formula, space group, method, remark, top zone-centre optical mode [1/cm]
Na2H2P2O7, Fddd, r²SCAN, has imaginary modes; without LO-TO splitting, 1500
K3YSi2O7, P6_3/mmc, r²SCAN, has imaginary modes; without LO-TO splitting, 1106
K2ScSi4O10F, I4/m, r²SCAN, without LO-TO splitting, 1146
As2Te3O11, P-1, r2SCAN+rVV10, without LO-TO splitting, 864
MgH2Se2O8, P2_1/c, r²SCAN, without LO-TO splitting, 3200
cadmium polonide (CdPo), F-43m, r2SCAN+rVV10, without LO-TO splitting, 124
LaAs2P, Pm, r²SCAN, without LO-TO splitting, 358
CaYAgTe3, Pnma, r2SCAN+rVV10, without LO-TO splitting, 196